Computed values

Within HSE06 on r2SCAN geometries, an O atom (bonded to 1 In, 2 Ga and 1 Zn at 1.85 to 2.50 Å) in low-density amorphous InGaZnO₄ (5.53 g/cm³) (pristine structure from quench run 8) (remark: such values missed their lab check; a learned potential made the glass) is found to have a ¹⁷O quadrupolar coupling constant C_Q of 2.90 MHz.